Simulation summary

Hf1 Te1 Ti2 in No. 62 by DFT (r2SCAN) → cell volume per atom 19.6 A^3/atom
Br6 Ge1 K4 in No. 128 by r2SCAN+rVV10 → cell volume per atom 31.6 A^3/atom
Bi1 Ca2 Ir1 N1 in No. 123 by DFT (r2SCAN) → cell volume per atom 21.9 A^3/atom
Ge1 Nb9 Pt4 in No. 140 by DFT (r2SCAN) → cell volume per atom 16.9 A^3/atom